Computed values

Cd2SbI in P-4m2 was studied in r²SCAN+rVV10, averaged at 300 K, where its average hole effective mass equals 0.57 m₀.